Q: What does r2SCAN ΔSCF on r2SCAN+rVV10 geometries give for an N atom (in C4H13N2Si; bonded to H, C and Si; donating an H bond to N) of the adsorbed product of the step N-SiH2(NHtBu)* + NH2 → N-SiH(NH2)(NHtBu)* + H (earlier: SiH2(NHtBu)2 binds at N-H and loses NHtBu as tBuNH2) on β-Si3N4(0001) with 6.0 NH2 and 6.0 NH per nm² (coverage 0.67 per nm²) (remark: its lab check passed, but had no case like this; the product may have lower forms)?
A: The N 1s core ionization energy (relative to the vacuum level of the surface with no adsorbate, calibrated using one experimental peak) is 401.96 eV, the N 1s binding energy shift relative to the substrate peak is 1.54 eV, the N 1s BE shift from the substrate line (initial-state part only) is 0.83 eV and the relaxation contribution to the N 1s chemical shift with respect to the substrate peak is 0.71 eV.

Task: estimate the HSE06 ΔSCF on r2SCAN+rVV10 geometries result for an N atom (bonded to 2 C and Si, and to Zr of the surface; one of 2 alike) of intact adsorbed SiH(NMe2)3 on pristine (1̄11) facet of m-ZrO₂ (coverage 0.75 per nm²) (remark: its lab check passed, but had no case like this).
Answer: N 1s core ionization energy (relative to the vacuum level of the surface with no adsorbate, calibrated using one experimental peak) 403.00 eV

Task: estimate the HSE06 ΔSCF on r2SCAN+rVV10 geometries result for an N atom (in C6H18N3Sn; bonded to 2 C and Sn, and to Hf of the surface) of the adsorbed product of the step O-H* + Sn(NMe2)4 → O-Sn(NMe2)3* + HNMe2 on hydroxylated (1̄11) facet of m-HfO₂ bearing 2.3 terminal and 2.3 bridging OH groups plus 2.3 adsorbed H₂O per nm² (coverage 0.76 per nm²) (remark: its lab check passed, but had no case like this; the product may have lower forms).
Answer: N 1s core ionization energy (relative to the vacuum level of the surface with no adsorbate, calibrated using one experimental peak) 403.11 eV

Task: estimate the r2SCAN ΔSCF on r2SCAN+rVV10 geometries result for an N atom (in NH; bonded to H, and to 2 Ge of the surface) of reacted NH (inserted into a surface Ge-Ge bond) on clean (100) surface of germanium with p(2×2) ordering of buckled dimers (coverage 0.78 per nm²) (remark: other products may be lower).
Answer: N 1s core ionization energy (relative to the vacuum level of the surface with no adsorbate, calibrated using one experimental peak) 401.86 eV

Task: estimate the PBEsol ΔSCF on r2SCAN+rVV10 geometries result for an N atom (in C5H16NSi, which has no bond to the surface; bonded to H, 2 C and Si) of reacted SiMe3(NMe2) (turned into C5H16NSi (with H from the slab, with no bond to the surface)) on GaAs(100)-(2×2), ending in As dimers with one H each (coverage 0.78 per nm²) (remark: its lab check passed, but had no case like this; other products may be lower).
Answer: N 1s core ionization energy (relative to the vacuum level of the surface with no adsorbate, calibrated using one experimental peak) 406.10 eV

Task: estimate the RPBE ΔSCF on r2SCAN+rVV10 geometries result for an N atom (in C2H6N; bonded to 2 C, and to 2 W of the surface) of the adsorbed product of the step SiMe3(NMe2) → SiMe3* + NMe2* on (110) surface of tungsten with a 2×1 superstructure of oxygen in threefold hollows at half-monolayer coverage (coverage 0.88 per nm²) (remark: its lab check passed, but had no case like this; the product may have lower forms).
Answer: BE(N 1s) relative to the Fermi edge with single-line experimental calibration 398.54 eV

Task: estimate the HSE06 ΔSCF on r2SCAN+rVV10 geometries result for an N atom (in C9H17N2Zr; bonded to 2 C and Zr, and to Al of the surface; one of 2 alike) of reacted ZrCp(NMe2)3 (split into C9H17N2Zr (on Al and N) and C2H6N (on Al)) on clean AlN(101̄0) (coverage 0.59 per nm²) (remark: its lab check passed, but had no case like this; other products may be lower).
Answer: N 1s core ionization energy (relative to the vacuum level of the surface with no adsorbate, calibrated using one experimental peak) 403.72 eV and N 1s binding energy shift relative to the substrate peak 2.60 eV

Task: estimate the r2SCAN ΔSCF on r2SCAN+rVV10 geometries result for an N atom (bonded to H, C and Si, and to Si of the surface) of intact adsorbed SiH2(NHtBu)2 on bare NiSi(010), in the setting Pnma, whose b is the shortest axis (coverage 0.44 per nm²) (remark: its lab check passed, but had no case like this; the thin slab distorts; the surface is metastable, as it has a lower form).
Answer: BE(N 1s) relative to the Fermi edge with single-line experimental calibration 399.43 eV

Q: What does r2SCAN ΔSCF on r2SCAN+rVV10 geometries give for an N atom (bonded to 3 C and Al) of intact adsorbed AlH3(NMe3) on (0001) surface of ruthenium with every fcc hollow occupied by one hydrogen atom (coverage 0.99 per nm²) (remark: its lab check passed, but had no case like this; the hole is probably overscreened in this small cell)?
A: The BE(N 1s) relative to the Fermi edge with single-line experimental calibration is 401.17 eV.

Task: estimate the r2SCAN ΔSCF on r2SCAN+rVV10 geometries result for an N atom (in a molecule with no bond to the surface; bonded to 2 C and W; one of 2 alike) of intact adsorbed W(NtBu)2(NMe2)2 on trimethylsilylated α-cristobalite SiO₂(101) (2.4 OSiMe3/nm², 2.4 OH/nm²) (coverage 0.61 per nm²) (remark: its lab check passed, but had no case like this; one of several forms of this termination).
Answer: N 1s core ionization energy (relative to the vacuum level of the surface with no adsorbate, calibrated using one experimental peak) 402.47 eV

Q: What does r2SCAN ΔSCF on r2SCAN+rVV10 geometries give for a surface N atom (bonded to 3 Ti, and to Al of the adsorbate; 0.1 Å above the adsorbate-free surface's top heavy atom) beside intact adsorbed AlCl3 on TiN(111) with a full NH adlayer extending the nitrogen sublattice (coverage 1.08 per nm²) (remark: its lab check passed, but had no case like this; an idealized termination; a bond of the surface opens)?
A: The BE(N 1s) relative to the Fermi edge with single-line experimental calibration is 396.02 eV, the N 1s binding energy shift relative to the substrate peak is -1.20 eV, the N 1s BE shift from the substrate line (initial-state part only) is -1.36 eV and the relaxation contribution to the N 1s chemical shift with respect to the substrate peak is 0.16 eV.